At the DFT-PBEsol level, NbBSi2 (R3m) shows a mean atomic volume of 13.6 Å³ per atom. At the HSE06@PBE level, Pb2SiN2Cl2 (C2/m) (at 2 GPa) shows a theoretical minimum direct band gap of 3.412 eV. According to DFT-PBE, Ni4Fe2GeSi (P4/mmm) has a magnetic moment per atom of 0.73 Bohr magnetons per atom. According to SevenNet-0 (machine-learned potential), SnPb2Se3 (P-3m1) has a mean atomic volume of 29.3 Å³ per atom. At the DFT-PBE level, Li4CuInSn2 (R-3m) shows a density of 5.156 g/cm3, an average nearest-neighbor distance ⟨d_NN⟩ of 2.759 Å, a cell parameter a of 4.650 Å, a unit-cell edge length c of 22.89 Å and a ⟨d⟩ from the Cu site to its 8 NNs of 2.817 Å. At the AM05 level, Ga2MgZnGe2 (P3m1) (on the lattice of LiMgGa2Ge2) shows a DOS within ~0.2 eV of E_F of 0.329 states/eV per atom. At the DFT-PBE level, MoC2 (P6222) shows a DOS within ~0.2 eV of E_F of 0.355 states/eV per atom. According to DFT-PBEsol, NiPdGe2 (Pmn21) (+1.5% biaxial strain in the (001) plane) has a longest Ni bond length in the first coordination shell of 2.951 Å and a strain perpendicular to the (001) plane of -1.636 %. According to DFT-r2SCAN, PbSi4C5 (I-4m2) has a mean atomic volume of 11.7 Å³ per atom. At the MACE-MPA-0 (machine-learned potential) level, Al2In2As2SbP (P1) (P1 order with 56% unlike pairs) shows a relative energy E_rel (reference: Pm ordering) of -0.775 meV atom⁻¹. According to DFT-PBE, K2AuInI6 (P4/mmm) has an E_form of -0.86 eV/atom. At the DFT-PBE level, Co7Mn (P4/mmm) (-2% biaxial strain in the (110) plane) shows a DOS within ~0.2 eV of E_F of 1.236 states/eV per atom, a spin polarisation near the Fermi level of -64.65 %, a maximum spin magnetic moment on a single atom of 2.907 μ_B, a strain energy per atom of 10.96 meV atom⁻¹ and an average of the two in-plane principal stresses (tension taken as positive) of -8.156 GPa. According to DFT-PBE, rhombohedral double perovskite TaBiBa2O6 (-2% uniaxial strain along [1-100]) (remark: doubtful: the cells may differ in a second way, such as a distortion that only some of them made, so their differences needn't come from the stated change) has an average electron effective mass of 0.50 m_e. According to MACE-MPA-0 (machine-learned potential), In3PAs2 (I-4m2) has an elastic stiffness constant C44 of 33.07 GPa, an isotropic Poisson ratio (VRH) of 0.324, an empirical-model Hv of 3.488 GPa, a v_L (polycrystal) of 4.182 km s⁻¹, a polycrystalline transverse sound velocity of 2.133 km s⁻¹ and a Debye characteristic temperature from elastic data of 232.6 K. According to SevenNet-0 (machine-learned potential), NiCoRu2Ge4 (R-3m) (remark: doubtful: it relaxed to a cell whose proportions differ from the given one's by over 8%) has a mean atomic volume of 13.6 Å³ per atom. At the DFT-PBE level, Al5GaPSb4As (Pm) shows a theoretical band gap of 0.46 eV. According to DFT-r2SCAN, Fe2BiLaO6 (R3) (+0.8% biaxial strain in the (0001) plane) has a magnetic moment per atom of 1.00 Bohr magnetons per atom. According to DFT-PBEsol, Zn2SeS (P3m1) (P3m1 order with 25% unlike pairs) has a mean atomic volume of 20.8 Å³ per atom. At the r2SCAN+rVV10 level, Sn5Zn3O8 (P4mm) (remark: doubtful: it includes the strain energy of another functional's geometry) shows an E_form of -1.32 eV/atom. According to PET-MAD-S 1.6 (machine-learned potential), BiCuRb2Cl6 (P4/mmm) has an E_form of -1.44 eV/atom. According to PBE+U, NbCo2CsO6 (Pmn21) has a maximum spin magnetic moment on a single atom of 2.860 μ_B. According to AM05, a two-dimensional structure of GeSe (-1.5% biaxial strain in its plane) (remark: without LO-TO splitting) has a highest-frequency Γ mode without LO–TO splitting of 234 cm⁻¹. When Si3N4 (amorphous) is measured, the electron mass is 0.5 m_e (film, approximate value). According to DFT-PBE, willemite-II Si3N4 (I-43d) (+2.25% shear strain between [001] and [110]) (remark: doubtful) has an average electron effective mass of 0.75 m_e. At the DFT-r2SCAN level, a two-dimensional structure of CrOBr shows an E_vac − E_VBM of 6.03 eV. At the MS2 level, a two-dimensional structure of Ta2GeO2 shows a DOS within ~0.2 eV of E_F of 0.563 states/eV per atom. At the DFT-r2SCAN level, α-Mg3Sb2 (+1% biaxial strain in the (11-20) plane) shows a lowest optical-branch frequency at the BZ center (negative for an imaginary mode) of 75.74 cm⁻¹. At the DFT-r2SCAN level, TaCd3 (Pm-3m) (-1% biaxial strain in the (001) plane) shows a DOS within ~0.2 eV of E_F of 0.349 states/eV per atom, an average Fermi velocity of 5.568 10⁵ m/s, a strain energy per atom of 2.235 meV atom⁻¹ and an average of the two in-plane principal stresses (tension taken as positive) of -1.733 GPa. According to LDA+U, Mn5SbO12 (C2/m) (+3.6% biaxial strain in the (001) plane) has a maximum spin magnetic moment on a single atom of 3.491 μ_B. At the DFT-PBE level, Ga2In2SeTe3 (Fmm2) (+4.5% uniaxial strain along [010]) shows a mean transverse strain ε_trans of -0.861 %. At the PET-OMat-S (machine-learned potential) level, ordered Mg0.75Zn0.25Se (Pm-3m) shows a v_L (polycrystal) of 4.902 km s⁻¹, a polycrystalline transverse sound velocity of 2.916 km s⁻¹ and a Debye characteristic temperature from elastic data of 350.7 K. At the DFT-PBE level, Al2Ga3InN6 (P-4m2) (+3% biaxial strain in the (001) plane) shows a lowest optical-branch frequency at the BZ center (negative for an imaginary mode) of 96.42 cm⁻¹ and an average high-frequency dielectric constant of 6.199. According to DFT-PBEsol, a two-dimensional structure of Zr3Cl4F2 (-1.5% uniaxial strain in its plane, at right angles to a shortest lattice vector) (remark: doubtful) has an average electron effective mass of 1.08 m_e.